{"formula": "3C-silicon carbide", "sg": "F-43m, cubic", "case": "Te–vacancy complex (Te_{Si}–V_{Si}), in the energetically most favorable arrangement on its migration route", "xc": "DD-r2SCAN", "remark": "a rival form or path lies close; not checked against measurements", "lowest principal value of the defect elastic dipole, q = +1, Fermi energy at the valence-band maximum (expansion positive) [eV]": -24.7, "intermediate principal value of the force dipole tensor (elastic dipole, positive for dilation of the crystal) in the +1 charge state, EF at the valence band top [eV]": 4.1, "largest eigenvalue of the defect force-dipole tensor at charge +1, with the Fermi level at the valence band edge (positive when the defect expands the lattice) [eV]": 13.2}
{"formula": "monoclinic hafnia", "sg": "P21/c, monoclinic", "case": "C–S complex (C_{O}–S_{O}), minimum-energy configuration at every charge state", "xc": "HSE", "remark": "not checked against measurements", "lowest eigenvalue of the elastic dipole tensor in charge state 0 (positive for lattice expansion) [eV]": 2.3, "second-largest principal component of the elastic dipole tensor for charge state 0 (positive if the defect expands the lattice) [eV]": 6.7, "largest principal value of the elastic dipole tensor in charge state 0 (positive for lattice expansion) [eV]": 25.0}